compound  space group  system  method  remark  result
reaction Ir(EtCp)(CO)2* → Ir(CO)2* + (EtCp)* on Ir(111) precovered with 1.9 (EtCp) per nm²  -  slab area 1.61 × 10⁻¹⁴ cm² per cell  RPBE//rev-vdW-DF2  an adsorbate's ring lies on the surface, and has nearly left its metal; the barrier may be too high, as the path starts above the reactants' lowest state; the reactant is unbound in this method, so this means little  transition-state energy relative to the adsorbed reactant 0.81 eV
monoclinic ZrO₂ (P21/c) missing 3.12% of its O atoms, with the resulting vacancies uncompensated  -  Zr₃₂O₆₂ supercell in its lowest-energy orientation, clamped to the -2% biaxially strained (001) plane of the polar phase  r2SCAN+rVV10  not checked against measurements  energy above the polar Pca2_1 film -20.6 meV per formula unit
Ti substitution for Hf at the (110) twin boundary in m-HfO₂  -  substituting on the most compressed Hf site, charge 0, one solute atom per 1.15 nm²  DFT-r2SCAN  not checked against measurements  solute segregation energy, referenced to a substitutional site in bulk HfO₂ (negative values favour segregation) -0.14 eV
2-atom bismuth cluster on oxygen-covered W(110) (1/2 monolayer, three-fold hollows, 2×1)  -  most favorable adsorption geometry found, cluster unreacted with the surface  DFT-PBEsol  the same calculation in r2SCAN+rVV10 missed its lab check  energy per atom to break the cluster up completely into isolated adatoms on the surface -0.03 eV; detachment energy of one atom to an isolated adatom -0.05 eV; binding energy per atom relative to free atoms (positive = bound) 3.32 eV
gaseous MnI3  -  name: manganese triiodide  G0W0@ωB97X-D3(BJ)//ωB97X-D3(BJ)  not checked against measurements; spin-contaminated  negative of the energy of occupied level 7 relative to vacuum, counted from the highest, degenerate levels grouped 10.2 eV; negative of the energy of occupied level 8 relative to vacuum, counted from the highest, degenerate levels grouped 10.4 eV; negative of the energy of occupied level 9 relative to vacuum, counted from the highest, degenerate levels grouped 10.6 eV; negative of the energy of occupied level 10 relative to vacuum, counted from the highest, degenerate levels grouped 10.9 eV; negative of the energy of occupied level 11 relative to vacuum, counted from the highest, degenerate levels grouped 11.0 eV; negative of the energy of occupied level 12 relative to vacuum, counted from the highest, degenerate levels grouped 11.1 eV
bare Ru(0001) following iodine adsorption, 4.0 × 10¹⁴ cm⁻² I added  -  reaction HI(g) → I(surface) + 1/2 H2(g), periodic surface cell, 0.76 nm² in area  rev-vdW-DF2//r2SCAN+rVV10  r2SCAN+rVV10 missed its lab check  mean energy change of the reaction on going from zero to this coverage -2.49 eV
the reaction SiHF3* → SiF3* + H* on Si-terminated ZrSi2(021) (axes c < a < b)  -  -  rev-vdW-DF2  not checked against measurements  ΔE of reaction with adsorbates at infinite separation -1.15 eV
Si dangling bond back-bonded to two C and one O near the SiO₂/3C-SiC(001) interface  -  0.8 Å into the 3C-SiC from interface 1, total charge +1, reaction: Si-H + H in a bond of the channel → bare Si + H2  HISS  one path at one site in one model; the bonds that change differ from those named; an end point may not be fully relaxed; more than one step, with one saddle converged; the same calculation in HSE06 missed its lab check  activation barrier in the forward direction 1.73 eV; reverse barrier 1.33 eV
hexagonal La2O3  P-3m1  Hf on La's site next to a vacancy of O, charge 0, spin 1/2, on the O site with 4 La at a mean 2.39 Å, about Cs symmetry, nucleus: La with 7 O at 2.36 to 2.69 Å, 3.9 Å from the atom with the most spin, mean of 2 alike  DD-PBE0 on HSE06 geometries  this charge is never the stable one  atomic spin population (Voronoi partitioning) 0.005 electrons
the aqueous cleavage of the Si-O bond of Si(SiH3)3-OH (a cluster model of silicon) by OH⁻  -  3 further explicit waters, etchant at 1 mol/L, associative path  r2SCAN-D4/SMD//B3LYP-D4  this method missed its lab check  ΔG(separated reactants → reactant complex) at 25 °C -23.8 kJ mol⁻¹; ΔG‡(TS1) vs. separated reactants (Si–O formation + H transfer, 25 °C) 30.7 kJ mol⁻¹; ΔG(INT) vs. separated reactants (adduct, 25 °C) 11.2 kJ mol⁻¹; Gibbs energy at 25 °C of the second transition state, where the silicon–oxygen bond breaks, referenced to infinitely separated reactants 33.4 kJ mol⁻¹; G(product complex) − G(separated reactants) at 25 °C -20.4 kJ mol⁻¹
bare Cu(110)  -  Si atom (in ClH2Si; bonded to 2 H and Cl, and to 5 Cu of the surface) of the adsorbed product of the step SiH2Cl2 → SiH2Cl* + Cl*, coverage 0.93 per nm²  PBEsol ΔSCF on r2SCAN+rVV10 geometries  its lab check passed, but had no case like this; the product may have lower forms  BE(Si 2p3/2) relative to the Fermi edge with single-line experimental calibration 100.70 eV
dissociation of adsorbed SiHCl₃ into adsorbed SiCl₃ and H on the Cl-covered, Si-terminated NbSi₂(101̄2) surface (9.1 Cl nm⁻²)  -  slab area 1.53 × 10⁻¹⁴ cm² per cell  harmonic transition-state theory on r2SCAN+rVV10//rev-vdW-DF2  the same calculation in rev-vdW-DF2 missed its lab check on clean surfaces' barriers; the layer has a lower arrangement that the search missed; the surface itself rearranges; counts from the reactant's rearranged layer; the top may be too high, as its layer is in a higher form than the reactant's; the search may have missed a lower arrangement of the layer; may include a further rebuilding of the surface; may be too fast, as any rise to the separated fragments isn't counted  log10(s_r) at 300 °C, with s_r the reactive sticking coefficient without blocking by the layer -16.8